formula, space group, system, theory, remark, result
ordered GaP0.8Sb0.2(100) surface, I-4, 17.6 Å slab, DFT-HSE06, -, theoretical lowest direct bandgap 1.762 eV
ordered PbS0.75Se0.25, Pmmn, -, DFT-HSE06, -, formation energy from the elements -0.56 eV/atom
K2NbCl2Br4(001) surface, C2/m, 5.9 Å slab, DFT-r2SCAN, -, E_vac − EF 4.23 eV
ordered Ta0.4Nb0.6Ru, P2/m, "tantalum-site lead, substituted fraction x = 1/6", DFT-PBEsol, -, electronic density of states near the Fermi level (within about 0.4 eV) 0.623 states/eV per atom
Hf3Fe2In, P4/mmm, "neutral Hf-on-Fe antisite, 24-atom cell", DFT (LDA), -, electronic density of states near the Fermi level (within about 0.4 eV) 0.801 states/eV per atom
SrBi2O4, C2/m, "strontium-site yttrium, substituted fraction x = 1/4", r²SCAN+D3(BJ), -, lattice constant a 19.14 Å; unit-cell parameter b 4.258 Å; unit-cell parameter c 6.283 Å; mean dopant–neighbour distance over the 7 closest atoms 2.378 Å; per-atom volume change ΔV/V0 0.750 %
Hf2TaWSi2, Pmn21, -, TM, doubtful: it includes the strain energy of another functional's geometry, formation energy from the elements -0.80 eV/atom
Ni2CuAl4(11-20) surface, R-3m, 4.1 Å slab, DFT-r2SCAN, -, electronic density of states near the Fermi level (within about 0.2 eV) 0.517 states/eV per atom
GdAgSi, P-62m, -, DFT-PBEsol, without LO-TO splitting, highest optical phonon frequency at Γ 276 cm^-1
MgLu2Ni9, R3m, -, DFT-PBEsol, -, elastic stiffness constant C13 99.72 GPa; elastic stiffness constant C33 283.8 GPa; elastic stiffness constant C44 67.79 GPa; maximum zone-centre phonon frequency ω_max of the modelled cell 346.3 cm^-1; largest on-site spin moment 0.234 Bohr magnetons; Poisson's ratio (Voigt–Reuss–Hill average) 0.305
Cu2O, Pn-3m, "P substituting for Cu, 1 in 32", DFT-r2SCAN, -, lattice constant a 4.254 Å; mean dopant–neighbour distance over the 2 closest atoms 1.980 Å; per-atom volume change ΔV/V0 0.224 %
ordered Sn0.125Ge0.875, R3, "germanium-site indium (site 1 of 3), substituted fraction x = 1/28", DFT-r2SCAN, -, electronic density of states near the Fermi level (within about 0.4 eV) 0.200 states/eV per atom